DFT results

N occupying the oxygen site in amorphous 3:2:1 In-Ga-Zn oxide, host O site with Ga/In/In/Zn neighbours originally at 1.91/2.17/2.21/2.24 Å; HSE06 hybrid DFT (remark: a learned potential made the glass; not checked against measurements, and a related check on crystals missed; one site in one model); (1+/1−) level relative to the valence band maximum: 1.42 eV
(Be, H) co-doped anatase TiO$_{2}$ (1 Be_Ti + 2 H_i in 16 f.u.), relaxed to zero stress, lowest-energy configuration sampled, SG P1, axes as in ideal anatase, a ≤ b; DFT (PBEsol) (remark: the same calculation in PBEsol on the r2SCAN+rVV10 structure missed its lab check); ε$_{∞}$ along a: 6.50; electronic dielectric constant ε$_{∞}$ along b: 6.55; optical-frequency dielectric constant for E ∥ c: 5.88
the reaction CH3NC(CH3)NCH* + O* → CH3NC(CH3)NC* + OH* on Ir(111); harmonic transition-state theory on r2SCAN+rVV10//rev-vdW-DF2 (remark: the same calculation in rev-vdW-DF2 missed its lab check on barriers); log10 k$_{fwd}$ (s⁻¹ per site, unit coverages) at 200 °C: -3.1; log10 k$_{fwd}$ (s⁻¹ per site, unit coverages) at 300 °C: -0.2; log10 k$_{fwd}$ (s⁻¹ per site, unit coverages) at 400 °C: 1.8; lg(k$_{rev}$/s⁻¹) at 300 °C, site-normalised, unit coverages: 0.9
α-Al$_{2}$O$_{3}$ in R$\bar{3}$c, no. 167, Ta in an interstitial position ($\mathrm{Ta_{i}}$); DD-RSH-CAM (remark: a lower state may be missing; the guest may have taken a host atom's site; spin-orbit coupling matters here, and is left out; less sure for a partly filled d or f shell; the host's gap may be too wide; this method missed its lab check); (4+/3+) level relative to the valence band maximum: 5.74 eV; (4+/3+) level's depth below the conduction band minimum: 4.24 eV
gas-phase reaction InH2F → InH + HF; transition-state theory on ωB97M(2)//PBE0-D3(BJ) (remark: not checked against measurements); lg(k∞/s⁻¹) at T = 200 °C: -6.9; lg(k∞/s⁻¹) at T = 300 °C: -3.3; lg(k∞/s⁻¹) at T = 400 °C: -0.8
β-ZrF$_{4}$(100) surface, reaction Zr* + F* + Hdmae(g) → Zr(dmae)* + HF(g) (dmae = 2-dimethylaminoethoxide) at a top Zr atom (originally bonded to 6 F), 1.54 nm^2 surface supercell; r2SCAN+rVV10 (remark: not checked against measurements); energy of reaction for ligand uptake: -1.12 eV
gaseous Si(OEt)3, name: triethoxosilicon; binary-encounter-Bethe (BEB) theory on Hartree-Fock orbitals with an ωB97M-V threshold (remark: not checked against measurements); total EI cross section (8 eV): 0.0954 Å²; total EI cross section (10 eV): 0.377 Å²; total EI cross section (12 eV): 0.621 Å²; total EI cross section (15 eV): 2.02 Å²; total EI cross section (20 eV): 6.45 Å²; total EI cross section (30 eV): 13.9 Å²
Ti in P6$_{3}$/mmc, no. 194, H atoms randomly occupying interstitial sites, concentration of 12.0 per 100 host sites; DFT (PBEsol); typical spacing from one hydrogen atom to the closest other hydrogen atom: 3.17 Å; typical nearest-neighbor distance from H to Ti: 2.02 Å; typical spacing from one titanium atom to the closest other titanium atom: 2.81 Å